Simulation summary

According to HSE06, a (1 0 0)-oriented Rb2PdH4 surface [P4_2/mnm] (14.5 Å thick film) has a surface energy of 0.18 J/m².